{"formula": "bare (100)-oriented germanium surface with asymmetric dimers in a primitive (2×2) pattern", "case": "W atom (in C5O5W; bonded to 5 C, and to Ge of the surface) of reacted W(CO)6 (split into C5O5W (on Ge) and CO (on Ge)), areal coverage of 0.78 per square nanometer", "xc": "r2SCAN+rVV10", "remark": "other products may be lower", "shortest bond length W-C [Å]": 2.00, "longest bond length W-C [Å]": 2.04, "bond length W-Ge (to the surface) [Å]": 2.64, "height above the adsorbate-free surface's top heavy atom [Å]": 2.2}